Simulation summary

| formula | method | remark | result |
|---|---|---|---|
| Im-3m W(110) on I41/amd HfSiO4(101) | r2SCAN+rVV10 | this method failed a lab check: work of separation | ideal work of separation 2.15 J m-2 |
| Cmcm NbB(111) on R-3 CaPdF6(01-12) | r2SCAN+rVV10 | this method failed a lab check: work of separation | ideal work of separation 3.94 J m-2 |
| I4/m Nb5Se4(110) on I4/mmm Li2CN2(100) | r2SCAN+rVV10 | this method failed a lab check: work of separation | ideal work of separation 0.516 J m-2 |
| CaO2(001)/ferroelectric orthorhombic ZrO2(100) junction | r2SCAN+rVV10 | - | ideal work of separation 0.853 J m-2; minimum interfacial distance 2.16 Å; interface dipole (ID) -1.35 eV |
| Ar(110)/CuInSe2(101) junction | r2SCAN+rVV10 | - | ideal work of separation 0.135 J m-2; minimum interfacial distance 3.40 Å; interface dipole (ID) -0.212 eV |
| Ca4Sb2O(001)/CaCl2(010) junction | r2SCAN+rVV10 | - | ideal work of separation 0.357 J m-2; minimum interfacial distance 2.68 Å; interface dipole (ID) -0.939 eV |
| YPtSb(110)/BeTe(110) junction | r2SCAN+rVV10 | - | ideal work of separation 0.765 J m-2; minimum interfacial distance 2.25 Å; interface dipole (ID) -0.543 eV |
| TaNi3(010)/LaCuO2(11-20) junction | r2SCAN+rVV10 | this method failed a lab check: work of separation | ideal work of separation 2.27 J m-2 |
| Fm-3m Ag(100) on P213 FeSi(110), fit 3 | r2SCAN+rVV10 | this method failed a lab check: work of separation | ideal work of separation 2.30 J m-2 |
| Cs2P3(001)/AlN(10-10) junction | r2SCAN+rVV10 | - | ideal work of separation 0.263 J m-2; minimum interfacial distance 3.15 Å; interface dipole (ID) -1.25 eV |
| TiN(100)/cubic CsPbBr3(100) junction | r2SCAN+rVV10 | this method failed a lab check: work of separation | ideal work of separation 0.640 J m-2 |
| SnS(100)/CsH(111) junction | r2SCAN+rVV10 | - | ideal work of separation 0.201 J m-2; minimum interfacial distance 3.70 Å; interface dipole (ID) 1.36 eV |
| Bi2GeTe4(0001)/GdVO4(100) junction | r2SCAN+rVV10 | - | ideal work of separation 0.321 J m-2; minimum interfacial distance 3.10 Å; interface dipole (ID) -0.0786 eV |
| P41212 Ti5Si4(001) on I4/mmm Ba2ZrO4(001) | r2SCAN+rVV10 | this method failed a lab check: work of separation | ideal work of separation 1.36 J m-2 |
| Sc2O3(100)/Zr3GeO8(001) junction | r2SCAN+rVV10 | - | ideal work of separation 1.79 J m-2; minimum interfacial distance 2.11 Å; interface dipole (ID) -0.232 eV |
| Li3PO4(100)/CaMg2Bi2(01-11) junction, coincidence cell 2 | r2SCAN+rVV10 | - | ideal work of separation 0.171 J m-2; minimum interfacial distance 3.07 Å; interface dipole (ID) 0.00474 eV |
| ThN(100)/cubic ZnS(100) junction, coincidence cell 2 | r2SCAN+rVV10 | this method failed a lab check: work of separation | ideal work of separation 1.80 J m-2 |
| Sb2S3(101)/K3AuO(110) junction | r2SCAN+rVV10 | - | ideal work of separation 0.330 J m-2; minimum interfacial distance 3.13 Å; interface dipole (ID) 2.75 eV |
| ZnTe(110)/BaSe(100) junction | r2SCAN+rVV10 | - | ideal work of separation 0.296 J m-2; minimum interfacial distance 2.41 Å; interface dipole (ID) 1.45 eV |
| AgInSe2(110)/GaSb(110) junction | r2SCAN+rVV10 | - | ideal work of separation 1.10 J m-2; minimum interfacial distance 2.45 Å; interface dipole (ID) 0.340 eV |
| BaO2(001)/TiS3(001) junction | r2SCAN+rVV10 | - | ideal work of separation 0.380 J m-2; minimum interfacial distance 2.95 Å; interface dipole (ID) -0.503 eV |
| Fm-3m Al(111) on Fm-3m Ni(111) | r2SCAN+rVV10 | - | ideal work of separation 4.01 J m-2; minimum interfacial distance 2.24 Å; contact potential difference V_CPD -0.855 eV |
| In(101)/Cu2MgSiS4(010) junction | r2SCAN+rVV10 | this method failed a lab check: work of separation | ideal work of separation 0.437 J m-2 |
| AgInSe2(110)/RbH(100) junction, coincidence cell 3 | r2SCAN+rVV10 | - | ideal work of separation 0.573 J m-2; minimum interfacial distance 1.75 Å; interface dipole (ID) 1.49 eV |